Ta13Sn3 in Amm2; r²SCAN; calculated VBM–CBM gap 0.00 eV
Sc2ZrB6 in P6/mmm; r²SCAN; absolute value of eQV_zz/h at the zirconium nucleus 15.5 MHz; highest pure quadrupole resonance frequency of zirconium 4.64 MHz; Vzz at the B nucleus 0.40 ×10²¹ V/m²; asymmetry parameter η of the B EFG tensor 0.26; absolute value of eQV_zz/h at the boron nucleus 0.390 MHz; highest pure quadrupole resonance frequency of boron 0.197 MHz
Li2Sr4Al2Ta2ON8 in P21/c; r²SCAN; N 2p orbital occupancy per atom 4.5; nitrogen 2p band centre (filled states only, valence band top at zero) -2.03 eV
CaZn3Si2 in C2/m; r²SCAN; Bader volume averaged over Ca sites 14.0 Å3; Bader volume averaged over Zn sites 15.9 Å3; Bader volume averaged over Si sites 22.5 Å3